Compound & Symmetry & Case & Theory & Remark & Electron work function [eV] & experimental value \\
\hline
La2BiTe & I41/amd & (101) surface, 11.6 Å film & r2SCAN+SOC & - & 3.17 & - \\
V$_{2}$Sc & I4/mmm & (110) surface plane, 9.0-Å-thick slab & r²SCAN & - & 4.00 & - \\
Sc$_{2}$S & P4/nmm & (110) surface plane, 10.2-Å-thick slab & r²SCAN & - & 3.08 & - \\
Pt$_{4}$Rh & R$\bar{3}$m & (0001) surface plane, 11.2-Å-thick slab & GGA-PBEsol & - & 5.70 & - \\
MoO2 & Fm-3m & (311) surface, 8.9 Å film & GGA-PBEsol & - & 4.59 & MoO2 (P21/c): work function 5.9 eV (photoemission spectroscopy) \\
IrGe & Pnma & (110) surface plane, 9.0-Å-thick slab & HSE & - & 4.68 & - \\
BiYLaTe & R3m & (11$\bar{2}$0) surface plane, 6.7-Å-thick slab & DFT-LDA & - & 3.63 & - \\
AlPtLa & Pnma & (001) surface plane, 3.9-Å-thick slab & GGA-PBEsol & - & 2.41 & - \\
CuPtCo & P4mm & (110) surface plane, 7.6-Å-thick slab & HSE & - & 4.75 & - \\
Ta2VC2 & R-3m & (11-20) surface, 7.7 Å film & HISS+SOC & - & 3.43 & - \\
cobalt monogermanide (CoGe) & Pnma & (100) surface plane, 8.0-Å-thick slab & HSE & doubtful & 4.80 & - \\
Fe$_{2}$SrNAs & Cmcm & (100) surface plane, 5.8-Å-thick slab & GGA-PBEsol & - & 3.69 & - \\
Al$_{2}$InC & P6$_{3}$/mmc & (10$\bar{1}$0) surface plane, 10.8-Å-thick slab & HSE & - & 3.76 & - \\
Hf$_{5}$MgN$_{6}$ & C2/m & (010) surface plane, 9.5-Å-thick slab & BEEF-vdW & - & 3.66 & - \\
NiCo$_{3}$Ru$_{2}$ & P3m1 & (11$\bar{2}$0) surface plane, 6.5-Å-thick slab & HSE & doubtful & 4.37 & - \\
Ir$_{3}$Cr & Pm$\bar{3}$m & (311) surface plane, 6.8-Å-thick slab & rMS-RPBEl & - & 4.66 & - \\
CoMoVTi & F$\bar{4}$3m & (110) surface plane, 4.2-Å-thick slab & HSE & - & 4.21 & - \\
Zn$_{2}$Ir$_{3}$Y$_{3}$Mg & Amm2 & (010) surface plane, 12.2-Å-thick slab & r2SCAN+SOC & - & 2.95 & - \\
ZnCu$_{2}$Au & - & (110)-oriented slab, ~9 Å thick ({101} of the parent tetragonal lattice), outermost Au replaced by Hg & HSEsol & doubtful & 4.70 & - \\
NaPoSe$_{2}$ & I4$_{1}$/amd & (101) surface plane, 10.7-Å-thick slab & GGA-PBEsol & - & 3.90 & - \\
CoAuIn$_{2}$Sb$_{2}$ & - & (11$\bar{2}$0)-oriented slab, approximately 9 Å thick, indexed in the unit cell of the ordered structure & r²SCAN & - & 4.56 & - \\
Ni$_{2}$BaSi & P6$_{3}$/mmc & (10$\bar{1}$0) surface plane, 13.9-Å-thick slab & HSE12 & - & 2.78 & - \\
Cu5P2 & Ibam & (110) surface, 10.2 Å film & HSE & - & 5.07 & - \\
Pd$_{4}$Te & P$\bar{4}$2$_{1}$c & (110) surface plane, 15.2-Å-thick slab & GGA-PBEsol & - & 4.62 & - \\